Simulation summary

| compound | method | length of the longest Br-Si bond within the adsorbed species [Å] | adsorbate Si–H bond length [Å] |
|---|---|---|---|
| adsorbed SiHBr3 on Si-terminated tetragonal WSi2(112) | rev-vdW-DF2 | 2.23 | 1.48 |